DFT results

According to DFT (PBE), the (11-20) surface of HgZnSe2 (space group P3m1) (6.2 Å film) has a CBM depth below vacuum of 4.09 eV.
According to DFT (PBEsol), GeMg₄Si (11-20) (space group R-3m) (film 9.0 angstroms in thickness) has a CBM depth below vacuum of 3.45 eV.
According to DFT (PBE), a Sn_Se⁰ center (next to 1 Ge and 2 Sn) in a sheet of GeSe₆Sn₂ (cell size N_atoms = 27) (remark: doubtful) has a CBM depth below vacuum of 4.79 eV.
In the lab, CdS (P63mc) shows an electron affinity of 4.5 eV. According to DFT-LDA, CdS (10-10) (space group P6₃/mmc) (film 13.2 angstroms in thickness) has a CBM depth below vacuum of 5.37 eV.
At the DFT (PBEsol) level, a sheet of Hf4P2Se3SCl2 (remark: doubtful) shows a CBM depth below vacuum of 5.10 eV.
At the DFT (PBE) level, GaInO₃ (0001) (space group R-3) (film 14.3 angstroms in thickness) shows a CBM depth below vacuum of 4.57 eV.
According to DFT-LDA, a sheet of WMoSe4 (space group Pmmn) (2 layers) has a CBM depth below vacuum of 4.11 eV.
At the PBE+rVV10L level, α-Ge (1 1 1) (16.4 Å slab, dangling bonds saturated with H) shows a CBM depth below vacuum of 4.11 eV.
According to r²SCAN+D3(BJ)-ATM, the (101) surface of rutile GeO2 (space group P42/mnm) (12.1 Å film) has a CBM depth below vacuum of 5.22 eV.
At the MS2 level, a 2D form of PSe₃Sr shows a CBM depth below vacuum of 3.28 eV.
At the DFT (PBEsol) level, AlIn₄P₃Sb₂ (0 1 0) (space group R3m) (film 8.6 angstroms in thickness) shows a CBM depth below vacuum of 3.99 eV.
Experimentally, Se2Sn (P-3m1) has an electron affinity of 5.18 eV (n-type). At the DFT (PBE) level, a 2D form of CdI2-type Se₂Sn (3-layer-thick film) shows a CBM depth below vacuum of 5.04 eV.